the H interstitial near the interfaces of a ZrO$_{2}$/SiO$_{2}$/Si(001) gate stack (interface 3 (2nd SiO$_{2}$/ZrO$_{2}$) + 2.0 Å into a-ZrO$_{2}$, 1 O bonds at charge +1, 2 Zr bonds at charge -1) was studied in TASK (remark: one site in one model; not converged with the cell's size; its depth differs with its charge; the same calculation in HSE06 missed its lab check), where its thermodynamic transition level ε(+1/-1) relative to the Si valence band maximum equals 0.09 eV.
An O atom (bonded to 2 In and 2 Ga; to 1 In and 3 Ga without the defect; 3.01 Å from the defect) at interstitial H (charge -1; as a hydroxyl; nearest metals Ga at 2.5 Å, In at 2.6 Å, In at 2.6 Å, Ga at 2.6 Å and In at 3.1 Å) in amorphous mixed oxide of indium, gallium and zinc in the atomic proportions 3:1:1 was studied in HSE06 on r2SCAN geometries (remark: such values missed their lab check; a learned potential made the glass; metals trap two of the electrons, and in HSE06 such forms are almost never as stable as charge +1), where its C_Q (e²qQ/h) of ¹⁷O equals 1.78 MHz.
the cleavage of the Si-H bond of SiH$_{2}$(GeH$_{3}$)-H (a cluster model of SiGe) by HF$_{2}$⁻ with NH$_{4}$⁺ in aqueous solution (3 extra explicit H2O, [preassociated etchant] = 1 M, associative mechanism) was studied in ωB97M-V/SMD//B3LYP-D4 (remark: this method missed its lab check; the change with temperature is unreliable), where its overall free-energy barrier ΔG‡ (80 °C, largest climb from the reactants or any earlier minimum) equals 85.9 kJ/mol and its common logarithm of the transition-state theory (TST) rate per bond per second with 1 molar pre-associated etchant at 80 °C equals 0.2.
The complex formed by substitutional P on the Si site and a vacant Si site in 4H-SiC (P6$_{3}$mc, hexagonal) (polytype: 4H, charge: -2, symmetry: C1 (almost Cs)) was studied in HSE06 at r2SCAN's lattice, where its length of the shortest P–C bond at the defect center equals 1.694 Å.
Within PBE0-D3(BJ)//ωB97X-D3(BJ), the reactant complex of the gas-phase oxygen transfer NbHCp2 + N2O → NbH(O)Cp2 + N2 (total spin 1) (remark: not checked against measurements) is found to have a relative enthalpy at 298 K (vs. separated reactants) of -26.6 kJ/mol.
A recoiling O atom in InGaZnO$_{4}$ (layered, Ga/Zn-ordered structure, axes b < a < c, bonded to 3 In and 1 Zn, 182-atom cell at 0 K, kicked about 3° off [001], 60° from pointing at a bonded neighbour, on a line that passes 1.7 Å from the Zn atom 4.1 Å ahead, one trajectory after a recoil of 14.3 eV) was studied in r2SCAN molecular dynamics (remark: may be off, as a trajectory didn't conserve energy well), where its potential energy relative to the perfect crystal at 27.4 fs equals 9.10 eV, its potential energy relative to the perfect crystal at 42.39 fs equals 11.04 eV, its potential energy relative to the perfect crystal at 63.83 fs equals 9.18 eV, its potential energy relative to the perfect crystal at 92.93 fs equals 9.73 eV, its potential energy relative to the perfect crystal at 141.68 fs equals 10.44 eV and its potential energy relative to the perfect crystal at 209.18 fs equals 9.64 eV.
Sc on Hf's site next to Y on Hf's site in monoclinic HfO2 (P21/c) (charge -1, spin 1/2, about C1 symmetry, nucleus: Sc with 7 O at 2.06 to 2.26 Å, part of the defect, 2.15 Å from the atom with the most spin) was studied in PBEsol on HSE06 geometries (remark: this charge is never the stable one), where its net unpaired spin inside the atomic Voronoi polyhedron equals -0.010 electrons.
A H interstitial defect in quartz-type GeO$_{2}$ (spin magnetic moments of 1 and 0 μB in charge states 0 and -1, respectively) was studied in HSE (remark: one charge is never the lowest (negative U); one vibration describes it poorly; such values missed their lab check), where its S (q = 0, from the q = -1 geometry) equals 140, its effective vibrational energy ħΩ of the charge 0 state along the 0/-1 configuration coordinate equals 17 meV, its S (q = -1, from the q = 0 geometry) equals 59, its effective vibrational energy ħΩ of the charge -1 state along the 0/-1 configuration coordinate equals 25 meV and its photoluminescence linewidth at 0 K for recombination of a valence-band hole with the defect in charge state -1 equals 0.52 eV.
Within PBEsol ΔSCF on r2SCAN+rVV10 geometries, an S atom (in F3S, which has no bond to the surface; bonded to 3 F) of reacted SF6 (split into F3S (with no bond to the surface) and 3 × F (on Cu)) on adsorbate-free Cu(100) (θ = 0.99 nm⁻²) (remark: not checked against measurements; other products may be lower; a charge-transfer final state, so the main line may lie higher) is found to have a S 2p3/2 BE shift from S with 6 bonded F neighbors in SF$_{6}$ vapor (WF of the adsorbate-free surface added) of -6.58 eV.
The band of the bend of SiH bonded to two N and O (the higher in wavenumber of 2 such; one mode per cell) at the reacting site after the step Hf-O-H* + SiH(NMe2)3 → Hf-O-SiH(NMe2)2* + HNMe2 (earlier: HfCl4 binds at O-H and loses Cl as HCl, then H2O replaces the grafted group's Cl with OH, releasing HCl (three times)) on α-cristobalite SiO2(101) with 4.9 single silanols per nm² (1.6 nm² cell) was studied in rev-vdW-DF2 (remark: such values missed their lab check in r2SCAN+rVV10; the product may have lower forms), where its ω$_{harm}$ equals 842 cm-1.
The reaction O-Al(OMe)2* + H2O → O-Al(OH)(OMe)* + MeOH (co-reactant's ligand exchange; following O-H* + Al(OMe)3 → O-Al(OMe)2* + MeOH; the grafted Al is bonded to one O and two OH of the surface) on hydroxylated α-Al$_{2}$O$_{3}$(0001), with 15.3 bridging OH per nm² (periodic cell with a 1.37 nm² cross section) was studied in HSE06-D3(BJ)//r2SCAN+rVV10, where its calculated thin-slab band gap including surface states before the reaction equals 5.63 eV, its highest occupied orbital energy E$_{HOMO}$ of the unreacted slab (vacuum level at zero) equals -6.50 eV, its energy of the slab's lowest unoccupied state relative to the vacuum level before reaction equals -0.87 eV, its calculated thin-slab band gap including surface states at the transition state equals 5.53 eV, its calculated gap between the highest occupied and lowest unoccupied levels of the reacted thin slab (surface states included, any gaseous product removed) equals 5.61 eV and its top of the slab's occupied states referenced to vacuum after the step once any gaseous product has left equals -6.47 eV.
Within HSE06-D3(BJ)//r2SCAN+rVV10, the etch step (*Ge)SiH3 + HCl(g) → *GeH + SiH3Cl(g) (HCl breaking the last Si-Ge back bond) on Ge(111) with a monolayer of H (one on each outermost Ge atom) (periodic slab with a lateral area of 1.25 nm²) (remark: its k-points omit Γ, so the gap may be too wide) is found to have an E$_{LUMO}$ − E$_{vac}$ of the slab (after the step, any gaseous product desorbed) of -3.05 eV.
Pt_3/(2×1)-O/W(110) (θ_O = 0.5 ML, O at 3-fold hollow sites) was studied in r2SCAN+rVV10 (remark: this method missed its lab check; reactions weren't searched for, so a lower one may exist), where its energy of the surface-bond-breaking configuration relative to the lowest-energy intact configuration equals -1.07 eV.
β-Ga$_{2}$O$_{3}$ (C2/m) with 4.17% Te occupancy of the Ga sublattice (N_Te = 1.6×10²¹ cm⁻³) (neutral charge state, periodic dopant images, 6 O nearest neighbours, cell held at the pristine r2SCAN lattice, point symmetry m (Cs)) was studied in r²SCAN (remark: not checked against measurements; another form is close in energy, and other methods may prefer it), where its direction-averaged linear strain of the lattice at zero stress equals 0.833 %, its relaxed-cell strain along a equals 0.787 %, its lattice strain along b if the cell were freed equals 1.430 %, its relaxed-cell strain along the normal to the ab plane equals 0.283 %, its doping-induced linear strain coefficient β (ε = βN) equals 5.25 Å^3 and its calculated lattice-strain component of ΔE$_{g}$ upon doping equals -0.193 eV.
Within r2SCAN ΔSCF on HSE06 geometries, an O atom (bonded to 3 Al at 1.77 to 1.92 Å; 5.0 Å into the amorphous Al2O3 from the interface) in a stack of amorphous Al$_{2}$O$_{3}$ film on amorphous InGaZn$_{4}$O$_{7}$ (remark: atoms' shifts narrowly missed their lab check; one small model of the interface) is found to have an O 1s CLS vs. mean BE inside a-Al$_{2}$O$_{3}$ of -0.36 eV.
Within TASK on r2SCAN geometries, GaP (F-43m) with Te replacing 1.56% of the P atoms (3.9×10²⁰ cm⁻³) (neutral dopants in a periodic supercell, undoped r2SCAN lattice parameters, without SOC) (remark: not checked against measurements) is found to have a scattering potential of the dopant for conduction electrons (product of cell volume and r.m.s. matrix element, wave vector change 1.15 Å⁻¹, 0.03 eV from the band edge) of 160 eV Å³.